A neutral vacant N site (next to 6 Ta) in TaNbN in P3̄m1 (24-atom cell) was studied in r²SCAN, where its mean outward shift of the defect site's first shell of neighbours equals -0.009 Å and its largest shift of a host atom equals 0.019 Å.

Within HSE06, the (101̄0) CoNi₂Ga₆ surface in P3̄m1 (10.4 Å film) is found to have a work function of 4.42 eV.

La₂PtAuGe₄ in P1̄ was studied in r²SCAN (remark: doubtful), where its density of states within about 0.4 eV of the Fermi level equals 0.314 states/eV per atom.

Within PBEsol, the (112̄0) NiAgF₂ surface in R3̄m (5.8 Å film) (remark: doubtful) is found to have a density of states within about 0.2 eV of the Fermi level of 0.517 states/eV per atom and a spin polarisation near the Fermi level of -63.58 %.

Hf₄NbC₅ in I4/m was studied in HSE06, where its density of states within about 0.2 eV of the Fermi level equals 0.150 states/eV per atom.

the (100) HfNb₂TiO₈ surface in Imm2 (10.1 Å film) was studied in HSE06 (remark: doubtful: it includes the strain energy of another functional's geometry), where its surface energy equals 0.63 J/m2.

Within PBEsol, the (110) Hf₅Mn₄Ru surface in P4/mmm (6.7 Å film) is found to have a surface energy of 2.39 J/m2.

Within HSE06, the (110) Y₂RhPd surface in Fm3̄m (7.3 Å film) (remark: doubtful: it includes the strain energy of another functional's geometry) is found to have a surface energy of 1.20 J/m2.

A neutral Cu antisite on the vanadium site in VCu₅Al₂ in Pmmm (32-atom cell) was studied in HSE12, where its density of states within about 0.4 eV of the Fermi level equals 0.195 states/eV per atom, its spin polarisation near the Fermi level equals -7.39 % and its largest spin moment on one atom equals 2.498 μB.

An isolated sheet of Ca₂CdI₆ in P3̄1m (4 layers) was studied in LDA (remark: doubtful: the result may owe much to the strain of another method's geometry), where its electron affinity equals 4.23 eV.

Sn₃As₂S₆ in P3̄ was studied in PBEsol, where its bulk modulus equals 38 GPa.

Within r²SCAN, an O substitutional on F in Sr₂CN₂F₂ in P3̄m1 (1 in 8) is found to have a net spin moment of the cell of 1 μB and a largest spin moment on one atom of 0.256 μB.